| compound | symmetry | theory | remark | result |
|---|---|---|---|---|
| orthorhombic Ni₂MnO₄ | No. 65 | r2SCAN+U | - | max. atomic moment 2.67 μ_B; μ_0M_s 0.49 T; energy of the lowest non-ferromagnetic order relative to the ferromagnetic state -73.2 meV per magnetic atom |
| beta-Li₅AlO₄ | - | HSE | - | computed energy band gap 6.8 eV |
| tetragonal MnU₂O₆ | No. 136 | GGA-PBEsol | - | volume per atom 14 Å3/atom |
| rhombohedral Ac₃SbO₃F₃ | No. 160 | r2SCAN+rVV10 | - | net spin moment 0.0 μ_B/atom |
| trigonal Rb₂NaRuCl₆ | No. 164 | r2SCAN+rVV10 | - | density 3.15 g/cm³; ΔE vs. competing phases 19 meV atom⁻¹; E_coh 3.45 eV atom⁻¹ |
| ZrNi4In | F-43m | r²SCAN | - | computed energy band gap 0.0 eV |
| triclinic K₃RuO₄ | No. 2 | r²SCAN | - | net spin moment 0.4 μ_B/atom |
| rhombohedral Gd₂CCl | No. 166 | r²SCAN | - | elastic shear modulus 48 GPa; E-modulus 118 GPa |
| tetragonal IrOs₂O₆ | No. 136 | r²SCAN | the magnetic order is undecided | net spin moment 0.0 μ_B/atom |
| hexagonal RbBa₂CuC₆ | No. 187 | HSE | - | computed energy band gap 3.5 eV |
| monoclinic CuBe₂AlSe₄ | No. 7 | DD-RSH-CAM with spin-orbit coupling | - | computed energy band gap 3.7 eV |
| monoclinic AgAl(SO₄)₂ | No. 12 | AFQMC on cohesion (against r2SCAN) | - | cohesive energy correction ΔE_coh from AFQMC -0.06 eV atom⁻¹ |